## amorphous In-Ga oxide (In:Ga = 3:1), In atom (neighbours O at 2.08, 2.14, 2.19, 2.22, 2.22 and 2.23 Å; nearest metal In at 3.15 Å; 2.58 Å from the defect) at interstitial H (charge +1; as a hydroxyl; nearest metals In at 2.6 Å, In at 2.6 Å, In at 2.6 Å, In at 2.8 Å and In at 3.2 Å)
r2SCAN ΔSCF results
remark: not checked against measurements; a learned potential made the glass; includes a lasting rearrangement of the glass; without the cell's charged background, about 0.2 eV higher per unit of positive charge
In 3d core-level binding energy shift relative to the In average in the defect-free film: -0.28 eV

## amorphous InGaZnO4 of low density (5.24 g/cm³), In atom (with a share of the trapped electrons; neighbours O at 2.10, 2.17, 2.20, 2.24 and 2.32 Å; nearest metal In at 2.86 Å; 1.98 Å from the defect) at an O vacancy with one H 2.6 Å away (charge -1; as H on metal; the missing O was bonded to 2 In and 2 Zn; the metals nearest to the vacant site are In at 1.6 Å, In at 2.0 Å, Zn at 2.2 Å, Zn at 2.3 Å and Ga at 3.4 Å)
LAK ΔSCF on r2SCAN geometries results
remark: not checked against measurements; a learned potential made the glass; metals trap two of the electrons, and in HSE06 such forms are almost never as stable as charge +1; without the cell's charged background, about 0.2 eV higher per unit of positive charge
In 3d core-level binding energy shift relative to the In average in the defect-free film: -0.71 eV

## amorphous multicomponent oxide with In, Ga and Zn cations in a mole ratio of 10:1:1, In atom (with a share of the trapped electrons; neighbours O at 2.08, 2.15, 2.16 and 2.20 Å; nearest metal In at 2.96 Å; 2.75 Å from the defect) at an O vacancy (charge 0; the missing O was bonded to 3 In; nearest metals In at 2.1 Å, In at 2.2 Å, In at 2.8 Å, In at 3.6 Å and In at 3.6 Å)
LAK ΔSCF on r2SCAN geometries results
remark: not checked against measurements; a learned potential made the glass; it may ionize in a larger cell; includes a lasting rearrangement of the glass
In 3d core-level binding energy shift relative to the In average in the defect-free film: -0.40 eV

## amorphous multicomponent oxide with In, Ga and Zn cations in a mole ratio of 3:1:1, In atom (with a share of the trapped electrons; neighbours O at 2.03, 2.10 and 2.21 Å; nearest metal In at 2.71 Å; 3.85 Å from the defect) at interstitial H (charge -1; as a hydroxyl; nearest metals Zn at 2.4 Å, Zn at 2.7 Å, In at 2.7 Å, In at 2.9 Å and In at 2.9 Å)
LAK ΔSCF on r2SCAN geometries results
remark: not checked against measurements; a learned potential made the glass; metals trap two of the electrons, and in HSE06 such forms are almost never as stable as charge +1; includes a lasting rearrangement of the glass; without the cell's charged background, about 0.2 eV higher per unit of positive charge
In 3d core-level binding energy shift relative to the In average in the defect-free film: -0.31 eV

## a-In-Zn-O (cation ratio In:Zn = 2:1), metal with a share of the trapped electrons at an O vacancy holding one H (charge -1; with two electrons trapped on metals)
LAK ΔSCF on r2SCAN geometries results
remark: not checked against measurements; a learned potential made the glass; without the cell's charged background, about 0.2 eV higher per unit of positive charge; most sites may ionize in a larger cell; some sites aren't minima in HSE06; some sites include a lasting rearrangement of the glass; most sites are probably less stable than at charge +1
site-averaged In 3d CLS (32 In sites, site BE minus mean In BE in the defect-free film): -0.34 eV
lowest In 3d chemical shift from the mean indium binding energy in the defect-free film (32 sites where the atom is indium): -0.78 eV
In 3d core-level shift (CLS) from the mean In 3d BE of the defect-free film, maximum across the 32 sites that are In: 0.09 eV
ΔEB(In 3d) relative to the In average in the defect-free film (mean of the 5 sites coordinated to 3 O): -0.40 eV
mean core-level binding-energy shift ΔEB of In 3d (8 sites bonded to 3 O and 1 H, zero at the In average of the defect-free film): -0.22 eV
ΔEB(In 3d) relative to the In average in the defect-free film (mean of the 16 sites coordinated to 4 O): -0.33 eV

## amorphous In-Zn oxide (In:Zn = 1:3), In atom (with a share of the trapped electrons; neighbours O at 2.21, 2.23, 2.27 and 2.42 Å; nearest metal Zn at 2.75 Å; 1.99 Å from the defect) at an O vacancy holding one H (charge -1; as H on metal; the missing O was bonded to 1 In and 3 Zn; nearest metals Zn at 1.3 Å, In at 2.0 Å, Zn at 2.1 Å, Zn at 2.3 Å and Zn at 3.1 Å)
r2SCAN ΔSCF results
remark: not checked against measurements; a learned potential made the glass; it may ionize in a larger cell; metals trap two of the electrons, and in HSE06 such forms are almost never as stable as charge +1; without the cell's charged background, about 0.2 eV higher per unit of positive charge
In 3d core-level binding energy shift relative to the In average in the defect-free film: -0.25 eV

## a-In-Ga-O (cation ratio In:Ga = 1:2), In atom (neighbours O at 2.05, 2.06, 2.10, 2.18 and 2.27 Å; nearest metal Ga at 3.25 Å; 2.58 Å from the defect) at interstitial H (charge +1; as a hydroxyl; nearest metals Ga at 2.4 Å, In at 2.6 Å, Ga at 3.1 Å, Ga at 3.2 Å and In at 3.2 Å)
r2SCAN ΔSCF results
remark: not checked against measurements; a learned potential made the glass; includes a lasting rearrangement of the glass; without the cell's charged background, about 0.2 eV higher per unit of positive charge
In 3d core-level binding energy shift relative to the In average in the defect-free film: 0.29 eV

## In2O3 in the amorphous state, In atom (with a share of the trapped electrons; neighbours O at 2.16, 2.16, 2.26, 2.37 and 2.58 Å; nearest metal In at 2.86 Å; 3.84 Å from the defect) at interstitial H (charge -1; as a hydroxyl; nearest metals In at 2.4 Å, In at 2.5 Å, In at 2.7 Å, In at 2.9 Å and In at 2.9 Å)
HSE06 ΔSCF on r2SCAN geometries results
remark: not checked against measurements; a learned potential made the glass; it may ionize in a larger cell; metals trap two of the electrons, and in HSE06 such forms are almost never as stable as charge +1; includes a lasting rearrangement of the glass; without the cell's charged background, about 0.2 eV higher per unit of positive charge
In 3d core-level binding energy shift relative to the In average in the defect-free film: -0.54 eV